At the DFT-PBEsol level, VGe [Cm] (at 3 GPa) shows a volume of 14.7 Å³ per atom.